First-principles data

Q: What does r²SCAN+rVV10 give for the band of the O-H stretch of weakly hydrogen-bonded OH bonded to Si (one mode per cell) at the reacting site after the step O-H* + SiHCl3 → O-SiHCl2* + HCl on amorphous SiO2 surface model (OH coverage = 4.1 nm⁻²) (simulation cell of 1.5 nm²) (remark: such values missed their lab check in r2SCAN+rVV10; one small patch, and a learned potential made the glass; the product may have lower forms; rough for a hydrogen-bonded group)?
A: The anharmonic wavenumber (Morse estimate) is 3492 cm-1.

Task: estimate the RPBE result for diffusion of the Si self-interstitial along the coincidence interface of Si-terminated CoSi2(111) with Ti(0001) (7:12 lattice match, 10.9° rotation, strains of -2.2% and -2.2% in Ti) (remark: the same calculation in r2SCAN missed its lab check; an idealized interface; may depend on the cell's width; metastable, as the host can rebuild around the defect; the defect probably lies lower away from the interface; not relaxed in its magnetic state; the defect's lowest form includes an antisite, and might come apart; the interface was relaxed in a higher electronic state).
Answer: segregation energy from the same defect in bulk CoSi2 (negative if bound) -1.37 eV

Q: What does RPA@PBEsol//r²SCAN+rVV10 give for the reaction O(surface) + 2 HF(g) → 2 F(surface) + H2O(g) on restructured clean β-Ga2O3(010) after O-to-F exchange of 10.2 O nm⁻² at 2 F per O removed (cell area 1.37 nm²) (remark: not checked against measurements; a rebuilt layer, which a real surface needn't reach)?
A: The mean reaction energy (from zero up to this coverage) is -1.45 eV.

Q: What does LAK on r²SCAN geometries give for a metal with a share of the trapped electrons at an O vacancy (charge 0) in a-InZnO (In:Zn = 1:3) (remark: such values missed their lab check; a learned potential made the glass; some sites may ionize in a larger cell; some sites aren't minima in HSE06; some sites include a lasting rearrangement of the glass)?
A: The size of the quadrupole coupling C_Q of ⁶⁷Zn (mean over 8 sites where that is Zn) is 18.4 MHz, the size of the quadrupole coupling C_Q of ⁶⁷Zn (lowest of 8 sites where that is Zn) is 11.4 MHz, the size of the quadrupole coupling C_Q of ⁶⁷Zn (highest of 8 sites where that is Zn) is 38.3 MHz and the scatter (1σ) of the size of the quadrupole coupling C_Q of ⁶⁷Zn (over 8 sites where that is Zn) is 8.6 MHz.

Q: What does PBEsol at r²SCAN's lattice give for a vacancy on the O sublattice adjacent to substitutional C on the O site (VO–CO) in m-hafnium dioxide (charge +4, at a 4-fold site of O and a 3-fold site of O, C1 symmetry, local vibrational mode: the only one) (remark: its lab check passed, but had no case like this)?
A: The harmonic wavenumber is 930 cm-1.

Q: What does rev-vdW-DF2//r²SCAN+rVV10 give for Si2Cl6 adsorbed on Si(100)-(2×1), with one F on each dimer atom (coverage 0.85 per nm², intact) (remark: not checked against measurements)?
A: The adsorption energy (negative if bound) is -0.42 eV.

Q: What does r²SCAN-D4//ωB97X-D3(BJ) give for gaseous Et2S2 (name: diethyl disulfide) (remark: this method's mean absolute error is over its lab check's limit)?
A: The vertical ionization energy is 8.42 eV and the adiabatic electron affinity is 0.34 eV.

Q: What does r²SCAN+rVV10//rev-vdW-DF2 give for SiH3(ads) on the mixed Si–Ti termination of C54-TiSi2(131) (unit cell edges a < b < c) (remark: the same calculation in rev-vdW-DF2 missed its lab check)?
A: The formation energy (against SiH4(g) and H2(g)) is -1.58 eV.

Task: estimate the r²SCAN+rVV10 result for a freestanding (011)-oriented Hf0.5Zr0.5O2 thin film 6 cation layers thick, cut from the ferroelectric orthorhombic Pca2_1 phase (c-axis polarization, alternating hafnium and zirconium planes, uncovered surfaces) (remark: not checked against measurements; it may have no barrier to the lower form; only metastable).
Answer: polar displacement in the film's middle as a share of the bulk's (along the bulk's direction) 57 %, polar displacement of the cations relative to the anions in the film's middle (in-plane magnitude) 0.187 Å and polar displacement of the cations relative to the anions in the film's middle (toward the positive face) 0.044 Å

Q: What does PBE0-D3(BJ)//ωB97X-D3(BJ) give for the gas-phase dissociation GeMe2(NMe2) → GeMe(NMe2) + CH3 (remark: not checked against measurements)?
A: The bond dissociation energy at 0 K is 1.52 eV.

Q: What does r²SCAN+rVV10 give for La-doped zinc-blende Al0.75Sc0.25N (16.7% of cations replaced) (no applied stress, one SQS realization with cell contents Al28Sc12La8N48)?
A: The effective coordination number of Al is 4.0, the mean bond length of Al is 1.926 Å, the effective coordination number of Sc is 3.9, the mean bond length of Sc is 2.083 Å, the effective coordination number of La is 3.9 and the mean bond length of La is 2.364 Å.

Task: estimate the HSE06+rVV10 on r²SCAN+rVV10 geometries result for one Pb atom on free-standing pristine monolayer 1T-ZrS2 (remark: the same calculation in r2SCAN+rVV10 missed its lab check; may not be converged).
Answer: binding energy (at its deepest site, against the free atom, positive if bound) 2.24 eV and energy relative to the free atom (at the transition state for passing through) 2.16 eV

Task: estimate the DD-r²SCAN result for substitutional Cd on the Al site (CdAl) in wurtzite aluminum nitride (spin magnetic moments of 2 and 1 μB in charge states +1 and 0, respectively) (remark: such values missed their lab check).
Answer: relaxation energy (charge +1, from the geometry of charge 0) 0.55 eV, Huang Rhys factor (charge +1, from the geometry of charge 0) 9.7, effective phonon energy (charge +1, along the +1/0 configuration coordinate) 44 meV, relaxation energy (charge 0, from the geometry of charge +1) 0.61 eV, Huang Rhys factor (charge 0, from the geometry of charge +1) 9.9 and effective phonon energy (charge 0, along the +1/0 configuration coordinate) 50 meV

Task: estimate the HSE06 ΔSCF on r²SCAN+rVV10 geometries result for a surface In atom (bonded to 3 P, and to F of the adsorbate; 0.3 Å below the adsorbate-free surface's top heavy atom) beside reacted XeF2 (split into Xe (with no bond to the surface), F (on P) and F (on In)) on bare InP(110) (coverage 0.68 per nm²) (remark: its lab check passed, but had no case like this; its calibration, in a metal, may not carry over; other products may be lower).
Answer: core-level In 3d5/2 binding energy (from the vacuum level of the adsorbate-free surface, calibrated to one measured line) 449.01 eV

Task: estimate the PBEsol on r²SCAN+rVV10 geometries result for a rutile TiO2 supercell (8 formula units) containing 1 oxygen vacancy and 2 Ga substituting for Ti (energetically preferred among sampled configurations, (110) thin film coherent with MoO2, P1 structure, axes a ≤ b of the rutile parent cell) (remark: this method missed its lab check; for one orientation of the dopants).
Answer: optical permittivity along a 5.49, optical permittivity along b 5.50 and optical permittivity along c 6.53

Q: What does DFT-LDA give for the polar Pca2₁ phase of HfO2 with 3.12 cat.% Ca and compensating vacancies on 1.56% of O sites (single-domain (111) epitaxial film at +3% in-plane biaxial strain, single Hf31CaO63 SQS, 1 ∥ long axis, 3 ∥ polarization defined relative to the fluorite phase) (remark: not checked against measurements)?
A: The piezoelectric constant e31 is -1.78 C/m², the piezoelectric constant e32 is -1.53 C/m², the piezoelectric constant e15 is -0.24 C/m² and the piezoelectric constant e24 is 0.93 C/m².

Task: estimate the transition-state theory on r²SCAN+rVV10 result for the reaction Mo(cht)(CO)3 → Mo(cht)(CO)2* + CO (Mo(cht)(CO)3 = tricarbonyl(cycloheptatriene)molybdenum) at a full inhibitor layer of acetylacetone (enol) (bound by Hacac + OH* → C5H7O2* + H2O; 3.6 per nm²) on amorphous Al2O3 with 7.2 OH per nm² (1.11 nm² cell, gas at 10 Pa) (remark: not checked against measurements; a surface atom is drawn up, over an unknown barrier; an unconfirmed saddle; one patch of a glass that a learned potential made; the slab has a lower form; with estimated vibrations).
Answer: log10 of the prefactor of the reaction from the adsorbed state in s⁻¹ (250 °C) 11.8 and log10 of the rate constant of the reaction from the adsorbed state in s⁻¹ (250 °C) -14.1

Q: What does ωB97M-V//ωB97X-D3(BJ) give for gaseous AlH2Ph (name: dihydrido(phenyl)aluminium)?
A: The Al 3p share of the extra electron's orbital in the relaxed anion is 72 %, the Al 3s share of the extra electron's orbital in the relaxed anion is 10 %, the C 2p share of the extra electron's orbital in the relaxed anion is 9 %, the H 1s share of the extra electron's orbital in the relaxed anion is 4 %, the share of the extra electron's orbital in the relaxed anion that lies outside the free atoms' occupied shells is 4 % and the root-mean-square radius of the extra electron's orbital in the relaxed anion is 2.4 Å.

Q: What does r²SCAN + transition-state theory give for an O vacancy in amorphous In-Zn oxide (In:Zn = 1:2) (156-atom sample no. 2) (remark: a learned potential made the glass; not checked against measurements; corrected for the glass's own relaxation)?
A: The log10 of the defect's diffusivity in cm²/s (at 300 °C, Fermi level at the conduction band minimum, with trapping at charge 0) is -11.3 and the log10 of the defect's diffusivity in cm²/s (at 400 °C, Fermi level at the conduction band minimum, with trapping at charge 0) is -9.6.

Task: estimate the rev-vdW-DF2 result for c-[C(CHCH)CCCHCH] adsorbed on NiSi2(111) with Si termination.
Answer: shortest bond from adsorbate C to surface Si 1.86 Å, shortest bond from adsorbate C to surface Ni 2.12 Å and longest C-C bond length within the adsorbate 1.50 Å

Q: What does scalar-relativistic r²SCAN give for an isolated neutral Mg–Cs atom pair (in the lowest electronic state located)?
A: The highest occupied orbital energy (1.1 Å apart) is -2.86 eV, the highest occupied orbital energy (1.2 Å apart) is -2.74 eV, the highest occupied orbital energy (1.3 Å apart) is -2.65 eV, the highest occupied orbital energy (1.4 Å apart) is -2.60 eV, the highest occupied orbital energy (1.5 Å apart) is -2.60 eV and the highest occupied orbital energy (1.6 Å apart) is -2.61 eV.

Q: What does LAK give for interstitial O in a stack of orthorhombic Hf0.5Zr0.5O2 between TiN(111) electrodes (at interface 1, 1.4 Å away from the last atomic plane of the electrode, 6.3×10¹³ cm⁻²) (remark: one site in one model; the oxide holds a little charge at the Fermi level; only its sign was checked against measurements)?
A: The shift of the electron barrier (positive if the effective work function rises) is -0.02 eV.

Q: What does RPBE on rescaled r²SCAN geometries give for a free-standing 0.91 nm thick (111) film of molybdenum [Im-3m, #229] (10-atomic-layer film with current flowing along [10-1] at 300 K) (remark: not checked against measurements)?
A: The ballistic conductance per width (Fermi level shifted by -0.2 eV) is 7.80 G₀/nm, the ballistic conductance per width (Fermi level shifted by -0.1 eV) is 7.33 G₀/nm, the ballistic conductance per width (Fermi level shifted by +0.1 eV) is 7.14 G₀/nm and the ballistic conductance per width (Fermi level shifted by +0.2 eV) is 6.66 G₀/nm.

Task: estimate the optB88-vdW//rev-vdW-DF2 result for Ta(N(CH3)2) adsorbed on N-terminated ε-TaN(10-11) (remark: the same calculation in rev-vdW-DF2 missed its lab check).
Answer: formation energy (against Ta(s), CH4(g), NH3(g) and H2(g)) 1.12 eV

Q: What does harmonic transition-state theory on rev-vdW-DF2 give for the reaction Ti(N(CH3)2)* → Ti(CH3NCH2)* + H* on Al-terminated Al3Ti(110) (remark: this method missed its lab check on barriers; the barrier may be too low, as DFT didn't follow the whole path)?
A: The log10 of the backward rate constant in s⁻¹ (300 °C, per site at unit coverages) is 8.9.

Task: estimate the r²SCAN+rVV10 result for polar orthorhombic (Pca21) ZrO2 with Ge on 6.25% of the cation sites ((111) film at -2% biaxial strain, one quasi-random Zr30Ge2O64 cell, single domain, axis 1 the long one and 3 along the polarization as counted from fluorite) (remark: not checked against measurements).
Answer: elastic constant C11 355 GPa, elastic constant C22 377 GPa, elastic constant C33 378 GPa, elastic constant C23 129 GPa, elastic constant C13 117 GPa and elastic constant C12 143 GPa

Q: What does DFT (PBEsol) give for wurtzite Ga0.75Sc0.25N with Lu on 2.08% of the cation sites (stress-free, one quasi-random Ga35Sc12LuN48 cell, lowest unconstrained path found for polarization reversal in 48 formula units) (remark: not checked against measurements)?
A: The switching barrier is 84.7 meV per formula unit.

Task: estimate the DFT-LDA result for TiO2 with a rutile-type crystal structure ((111) film, +2% biaxial strain, space group C2/c, ideal rutile axes with a ≤ b) (remark: not checked against measurements; functionals give different space groups).
Answer: lattice constant a 4.615 Å, lattice constant b 4.615 Å, lattice constant c 2.917 Å, volume per formula unit 31.05 Å³ and largest deviation of a cell angle from 90° 1.3 degrees

Q: What does RPBE on rescaled r²SCAN geometries give for a Cl interstitial (Cl_i) in trinickel aluminide [Pm-3m, #221] (lowest-energy site, Cl referenced to HCl with H2 as by-product) (remark: not checked against measurements; run without spin, though r2SCAN would give the crystal moments; the small cell strains the interstitial, raising its energy)?
A: The solution energy (without zero-point energy) is 5.05 eV and the solution energy (with zero-point energy from r2SCAN) is 5.07 eV.

Task: estimate the r²SCAN+rVV10 with PBEsol's Born charges and ε∞ result for TiO2 in the rutile structure with Ti partially replaced by Al and Sb (2 and 2, respectively, in 8 formula units) (lowest arrangement found, stress-free, space group Cmmm, the ideal rutile cell's axes a ≤ b, single domain at 0 K and fixed strain) (remark: this method missed its lab check; undoped rutile TiO2 comes out much too soft).
Answer: mean static permittivity 38.3, static permittivity along a 22.8, static permittivity along b 22.8 and static permittivity along c 69.1

Q: What does r2SCAN meta-GGA give for a Ga atom (bonded to 4 O; 2.79 Å from the defect) at an O vacancy holding two H (charge 0; as two H on metals; the missing O was bonded to 2 In, 1 Ga and 1 Zn; nearest metals In at 2.1 Å, In at 2.1 Å, Ga at 2.3 Å, Zn at 2.8 Å and Ga at 3.3 Å) in amorphous In-Ga-Zn oxide (In:Ga:Zn = 3:1:2) (remark: not checked against measurements; a learned potential made the glass; includes a lasting rearrangement of the glass; with the core hole its sign may differ)?
A: The initial-state Ga 1s binding-energy shift (relative to its element's mean in the defect-free film) is 0.16 eV and the initial-state Ga 1s binding-energy shift (relative to the same atom without the defect) is 0.04 eV.

Q: What does r²SCAN+rVV10 give for Hf0.5Zr0.5O2 in the polar orthorhombic Pca2_1 structure with Al replacing 12.5% and Ti replacing 6.25% of the cations, charge-balanced by vacancies on 3.12% of the O sites (no applied stress, random alloy modelled by one Hf13Zr13Al4Ti2O62 SQS, single-domain, axis convention: 1 the longest axis, 3 parallel to P on the fluorite-referenced branch) (remark: not checked against measurements; a more distorted form of the stress-free polar phase is lower)?
A: The piezoelectric constant d33,f of a clamped film (along c) is -6.66 pm/V.